crystal; space group; system; functional; remark; result
amorphous InGaZnO4; -; "Zn atom (neighbours O at 1.91, 1.97, 2.07 and 2.11 Å; nearest metal Ga at 2.85 Å; 5.99 Å from the defect) at an O vacancy (charge +1; the missing O was bonded to 2 Ga and 1 Zn; nearest metals Ga at 1.1 Å, Zn at 2.1 Å, Ga at 2.8 Å, Ga at 3.0 Å and Ga at 3.2 Å)"; DFT (r2SCAN); "a learned potential made the glass; this form is never the stable one in HSE06"; "atomic s spin population ρ_s in the PAW sphere -0.003 electrons; p contribution to the atom's net spin in its projector augmented-wave (PAW) sphere 0.002 electrons; local d spin magnetization in the PAW sphere 0.014 electrons"
a-SiOCN containing 11 at.% H (Si40O40N18C10H14 cell); -; one Ar atom, solute at rest in its lowest-energy site in one amorphous cell, centred 2.83 Å from the nearest atom of the solute-free host, minimum solute–host separation r(Ar–H) = 2.83 Å; r2SCAN+rVV10; the glass is a bond-switching model; "net charge on the Ar atom by Bader partitioning 0.00 e; maximum displacement d_max of any glass atom 0.01 Å; glass deformation energy E_def 0.00 eV"
freestanding (010)-oriented Hf0.5Zr0.5O2 thin film 4 cation layers thick, cut from the ferroelectric orthorhombic Pca2_1 phase; -; polarization along the c axis, alternating Hf/Zr layers, coverage of 2 H2O per 27 Å² on each surface; LDA on r2SCAN+rVV10 geometries; "not checked against measurements; sensitive to the arrangement of H"; absolute electrostatic potential energy difference between the vacuum regions on either side of the slab 0.00 eV
amorphous AlOF (a-AlOF); -; ligand transfer F* + Hacac → acac* + HF, which hands acac to a top Al atom (originally bonded to 4 F and 2 O), periodic surface cell, 1.39 nm² in area; r2SCAN+rVV10; "one site of one small amorphous model; other bonds change too; the product has a lower form; the starting site has a lower form"; reaction ZPE change, ΔZPE_rxn (separated products minus separated reactants) -0.09 eV
solid Zn2(C6H12NS2)4 (C6H12NS2 has SMILES CCN(C(=S)[S-])C(C)C); -; molecular solid, space group: P21/c, formula units per primitive cell: 2; r2SCAN-D4//rev-vdW-DF2; "the same calculation in rev-vdW-DF2 missed its lab check on differences between like compounds; melting and decomposition are ignored; this method overstates metal-organics' vapor pressures, on average over tenfold"; "log10 of the vapor pressure in Pa at 25 °C -6.8; log10 of the vapor pressure in Pa at 175 °C 1.7; log10 of the vapor pressure in Pa at 225 °C 3.4; log10 of the vapor pressure in Pa at 275 °C 4.7; temperature at which the vapour pressure of the solid reaches 1 Torr 460 K"
Rh6 cluster adsorbed on clean alpha-MoO3(010); -; lowest-lying isomer found, unreacted with the support; r2SCAN+rVV10; "this method missed its lab check; an atom lies within the surface"; energy required to detach a single atom from the cluster onto the bare surface as an isolated adatom 0.36 eV
the gas-phase reaction BF3 + NH3 → BF2(NH2) + HF; -; -; ωB97M-V//PBE0-D3(BJ); "not checked against measurements; the barrier from the reactants' complex may be much higher"; "one-step activation enthalpy at 298 K relative to the separated reactants 58.0 kJ mol⁻¹; activation Gibbs energy ΔG‡ at 298 K and 1 bar for a single step, with separated reactants as the zero of energy 101 kJ mol⁻¹; activation Gibbs energy ΔG‡ at 500 K and 1 bar for a single step, with separated reactants as the zero of energy 131 kJ mol⁻¹; activation Gibbs energy ΔG‡ at 700 K and 1 bar for a single step, with separated reactants as the zero of energy 160 kJ mol⁻¹"
HfCl4 on clean TaC(100); -; intact molecule, surface coverage 0.78 nm^-2; r2SCAN+rVV10; -; "Bader charge on the adsorbate (net, positive for electron loss) -0.61 e; ΔWF on adsorption 0.34 eV"
tetragonal Hf0.5Zr0.5O2:Al,P (P42/nmc, 9.38% Al and 9.38% P relative to all cations); -; fully relaxed Hf13Zr13Al3P3O64 supercell, one special quasi-random structure; r2SCAN+rVV10; the tetragonal cell is distorted, and is tetragonal only on average; "effective number of nearest neighbors of Al 5.5; mean bond length at Al sites 1.920 Å; effective number of nearest neighbors of Hf 6.4; mean bond length at Hf sites 2.123 Å; effective number of nearest neighbors of Zr 6.3; mean bond length at Zr sites 2.124 Å"
monoclinic ZrO2; P21/c; Pt on Zr's site, charge 0, atom: Pt with 6 O at 1.98 to 2.14 Å, part of the defect; PBEsol ΔSCF on r2SCAN geometries; such values missed their lab check, which had only other elements; ΔE_B(Pt 4f) relative to Pt_Zr (q = -2) 2.66 eV
Mn at the Σ9 symmetric tilt grain boundary with [1-10] tilt axis and (114) habit plane in fcc Cu; -; substitutional at a Cu site 3.6 Å from the GB plane, one solute per 1.08 nm²; DFT (r2SCAN); this method missed its lab check; ΔE_seg (bulk Cu substitutional reference, negative = exothermic segregation) -0.05 eV
gas-phase ion-pair formation e⁻ + Si(O)MeF → SiOF⁻ + CH3⁺ + e⁻; -; -; r2SCAN-D4//ωB97X-D3(BJ); not checked against measurements; 0 K thermochemical limit for the reaction 10.95 eV
isolated system of one neutral lutetium atom and one neutral tungsten atom; -; CM-frame energies, classical scattering off the repulsive wall of the lowest electronic state found; scalar-relativistic ωB97M-V; not checked against measurements; "momentum transfer cross-section σ_mt at a collision energy of 100 eV 5.00 Å²; momentum transfer cross-section σ_mt at a collision energy of 300 eV 3.39 Å²; momentum transfer cross-section σ_mt at a collision energy of 1000 eV 2.07 Å²; momentum transfer cross-section σ_mt at a collision energy of 3000 eV 1.24 Å²"
Mo(110) (clean surface); -; "reaction MoCl5 → MoCl4* + Cl* at a full inhibitor layer of butanoic acid (bound by nPrCOOH → C4H7O* + O* + ½ H2; 3.9 per nm²), 1.54 nm² of surface per supercell"; rev-vdW-DF2//r2SCAN+rVV10; "not checked against measurements; other bonds change too; the inhibitors move aside, over an unknown barrier"; reaction energy from the separated reactants to the adsorbed products -1.05 eV
bulk antipolar orthorhombic (Pbca) HfO2; -; -; r2SCAN on r2SCAN+rVV10 geometries; not checked against measurements; energy with respect to the bulk monoclinic (P21/c) phase 44.1 meV per cation
bare Si(001) slab with the (2×1) reconstruction; -; band of the Si-H stretch of SiH bonded to three Si (one mode per cell) at the reacting site after the step PH3(g) → PH2* + H* (at the two atoms of one dimer (bare Si and bare Si)), computational cell 2.4 nm² in area; r2SCAN+rVV10; the product may have lower forms; "average length of the stretching bonds 1.491 Å; bond-parallel Cartesian force constant k_∥ between the two bonded atoms 16.2 eV/Å²"
a free-standing (001) film of 6 cation layers cut from polar orthorhombic (Pca21) HfO2; -; polar axis c, 1×2 cell, with 2 × (OH⁻ added on the positive face and H⁺ added on the negative face), doped with 2 Nd for Hf and 1 O vacancy per 52 Å² cell, dopants in the outermost cation layer at the polarization's negative face; r2SCAN+rVV10; not checked against measurements; solution energy (taking up hexagonal Nd2O3 and giving off monoclinic HfO2) -0.679 eV per Nd
Ce-doped wurtzite Zn0.67Mg0.33O with Ce on 2.08% of cation sites and charge-compensating vacancies on 2.08% of cation sites; -; zero pressure, one Zn30Mg16CeO48 SQS, single-domain state; r2SCAN+rVV10; -; "electronic (clamped-ion) part of the piezoelectric coefficient e33 -0.49 C m⁻²; ionic contribution to the piezoelectric coefficient e33 2.05 C m⁻²; C33 (clamped-ion) 293 GPa"
surface reaction SiClN(CH3)2_ads → N(CH3)2_ads + SiCl_ads on TaSi2(10-12), Si termination; -; -; harmonic transition-state theory on r2SCAN+rVV10//rev-vdW-DF2; the same calculation in rev-vdW-DF2 missed its lab check on barriers; "log10 k_fwd (s⁻¹) at 200 °C 8.5; log10 k_fwd (s⁻¹) at 300 °C 9.3; log10 k_fwd (s⁻¹) at 400 °C 9.9; log10 of the backward rate constant in site⁻¹ s⁻¹ at 300 °C and unit coverages 6.9"
epitaxial Nb strained to the in-plane lattice of Os(0001); -; 2-monolayer film; r2SCAN+rVV10; -; "work function (WF) 5.20 eV; closest film–substrate contact to Os, first film layer 2.83 Å; QTAIM (Bader) charge per atom of the first layer 0.41 e; magnitude of the topmost atomic layer's Hirshfeld magnetic moment per atom (spin only) 0.00 μ_B; d-band center of the topmost atomic layer (E_F = 0) 0.88 eV"
Hf0.5Zr0.5O2 in the monoclinic P21/c phase, La substituting on 3.12% of cation sites and F on 1.56% of anion sites; -; fully relaxed Zr16Hf15LaO63F supercell, one special quasi-random structure; DFT (LDA); not checked against measurements; mean high-frequency relative permittivity 5.11
gas-phase dissociative ionization e⁻ + PH2(NHtBu) → PH2⁺ + NHtBu + 2 e⁻; -; -; r2SCAN-D4//ωB97X-D3(BJ); not checked against measurements; 0 K thermochemical limit for the reaction 12.92 eV
beta-Ga2O3; C2/m; vacancy on O's site, threefold (two tetrahedral Ga neighbors) O site, neutral, 1e20 defects/cm³, averaged over directions; r2SCAN + T-matrix and Boltzmann transport; "this method missed its lab check; a lower structure may have been missed; this charge state may not be the stable one"; "lattice thermal conductivity κ_L at 300 K for a boundary mean free path of 20 nm 5.60 W/m-K; lattice thermal conductivity κ_L at 300 K for a boundary mean free path of 100 nm 9.01 W/m-K; lattice thermal conductivity κ_L at 300 K for a boundary mean free path of 1000 nm 13.7 W/m-K"
bare α-Al2O3(0001); -; etch step HCl(g) → Cl (on 1 Al) + H (on 1 O) (HCl splitting its H-Cl bond, starting over Al and O), 1.37 nm² cell; HSE06-D3(BJ)//r2SCAN+rVV10; not checked against measurements; energy change from the separated reactants to the product -2.28 eV
low quartz (SiO2); -; P incorporated on the O sublattice, charge -1, atom: P with 2 Si at 2.09 to 2.10 Å, part of the defect; DFT (r2SCAN); -; P Bader charge q (ground state) -1.73 e
Sn on B's site beside a vacancy of N in free-standing monolayer h-BN; -; -; rev-vdW-DF2; such values missed their lab check; "ε(+1/0) − E_v -0.37 eV; ε(+1/0) − E_vac -6.34 eV; acceptor ionization energy (0/-1) 3.78 eV; ε(0/-1) − E_vac -2.19 eV"
aqueous conversion of [In(C2H7O7P2)(H2O)4]²⁺ (octahedral, singlet, ligand bound by 2 phosphoryl O, protonated at alcohol O and phosphoryl O ×3) to [In(C2H7O7P2)(H2O)5]²⁺ (octahedral, singlet, ligand bound by 1 phosphoryl O, protonated at alcohol O and phosphoryl O ×3); -; "balanced by liquid water; ligand, in any protonation state: 1-hydroxyethane-1,1-diphosphonate"; LC-ωPBE-D3(BJ)/SMD//B3LYP-D4 with no outer waters; not checked against measurements; standard free energy change ΔG° at 25 °C 10.9 kJ mol⁻¹
Cl occupying the oxygen site in amorphous 1:4:1 In-Ga-Zn oxide; -; O site with initial bond lengths O–Zn = 1.96 and 1.98 Å, O–Ga = 2.02 Å, O–In = 2.17 Å; HISS; "a learned potential made the glass; not checked against measurements; one site in one model"; "energy change on filling the oxygen vacancy from ½Cl2 (charge 0 before and +1 after, Fermi level at the conduction band edge, negative if favourable) -1.39 eV; energy change on filling the oxygen vacancy from ½Cl2 (charge +2 before and +1 after, Fermi level at the conduction band edge, negative if favourable) -2.50 eV"
gas-phase dissociative ionization e⁻ + P(OMe)3 → P(OMe)2 + OCH3⁺ (rearranged) + 2 e⁻; -; -; ωB97M-V//ωB97X-D3(BJ); not checked against measurements; 0 K thermochemical limit for the reaction 11.12 eV
B-Ta2O5; C2/c; Pt on Ta's site; hybrid DFT (HSE06); -; "Pt–O nearest-neighbour bond length for charge +3 1.83 Å; Pt displacement from the ideal lattice site, charge state +3 0.23 Å; Pt–O nearest-neighbour bond length for charge +2 1.91 Å; Pt displacement from the ideal lattice site, charge state +2 0.17 Å; Pt–O nearest-neighbour bond length for charge 0 1.89 Å; Pt displacement from the ideal lattice site, charge state 0 0.17 Å"
YAl3N4; Cm, No. 8; Co incorporated on the Y sublattice, atomically ordered alloy; hybrid DFT (HSE06); "less sure for a partly filled d or f shell; the host's gap may be too narrow; this method missed its lab check"; "ε(+1/0) − E_v 0.58 eV; donor ionization energy (+1/0) 3.16 eV; acceptor ionization energy (0/-1) 1.94 eV; E_c − ε(0/-1) 1.80 eV"
alpha-GaN; -; Ga interstitial, charge +2, spin 1/2, about C3v symmetry, nucleus: Ga with 3 N at 1.94 to 1.95 Å and 6 Ga at 2.43 to 2.51 Å, part of the defect and with the most spin; DD-PBE0 on HSE06 geometries; -; "C_Q(⁶⁹Ga) -3.36 MHz; net spin within the atom's Voronoi cell 0.331 electrons"